DFT results

Nb2PtSe6 in C2/m
functional: isotropic Eliashberg theory in r²SCAN
isotropic Eliashberg T_c: 1.6 K

BaCu2Ge2 in I4/mmm
functional: isotropic Eliashberg theory in PBEsol
isotropic Eliashberg T_c: 0.6 K

AsGaNi4Pd in P4/mmm
functional: isotropic Eliashberg theory in PBEsol
isotropic Eliashberg T_c: 0.0 K

RuY in Pm-3m
functional: isotropic Eliashberg theory in PBEsol
isotropic Eliashberg T_c: 0.0 K